Task: estimate the r²SCAN result for Sc3InN4 (space group C2/m) (+1.5% uniaxial strain along [001], other dimensions held).
Answer: computed direct band gap 1.328 eV